Calculated properties

ordered Ba1.5Sr1.5Zn in #71 by PET-MAD-S 1.6 (machine-learned potential) => energy of formation -0.08 eV/atom
Zr2N in P-3m1 by WC => density of states within about 0.2 eV of the Fermi level 1.020 states/eV per atom, mean Fermi velocity 2.533 10⁵ m/s
Ti3Mn2Fe in P4/mmm, -3% biaxial strain in the (001) plane by DFT-LDA => net moment 0.00 μB/atom
ZrFeRhGa in #216, under biaxial strain of +0.75% in the (001) plane by LDA (VWN) => density of states within about 0.2 eV of the Fermi level 0.185 states/eV per atom, mean Fermi velocity 2.809 10⁵ m/s
Mg2AuAg in #123 by DFT (PBEsol) => density of states within about 0.2 eV of the Fermi level 0.279 states/eV per atom, mean Fermi velocity 11.86 10⁵ m/s, shear modulus (Hill average) 32.53 GPa, Young's modulus (Hill average) 86.38 GPa, Drude plasma energy (mean over directions) 8.218 eV, Drude plasma energy (along c) 8.202 eV
LiMgAs in F-43m by DFT (PBEsol) (remark: without LO-TO splitting) => top optical phonon 321 cm-1
Li3ClI2 in #44, under biaxial strain of -1.5% in the (001) plane by DFT (PBEsol) => volume 27.2 Å³/atom
MnAlSn in #62, under biaxial strain of -0.8% in the (001) plane by DFT (PBEsol) => volume 15.1 Å³/atom
PtNiCu2 in #139 by EAM (force field) => bulk modulus 181 GPa
Al2SeSI2 in P-1 by HSE06+D3 => volume 33.1 Å³/atom
CsRbTeSe in #156 by DFT (PBEsol) => shear modulus (Hill average) 6.86 GPa, Young's modulus (Hill average) 17.56 GPa, elastic constant C11 25.98 GPa, elastic constant C12 14.52 GPa, elastic constant C13 6.51 GPa
YBS3 in #12, under biaxial strain of +2.25% in the (001) plane by PET-OMAD-S (machine-learned potential) => lowest optical phonon at the zone centre (negative if imaginary) 109.3 cm⁻¹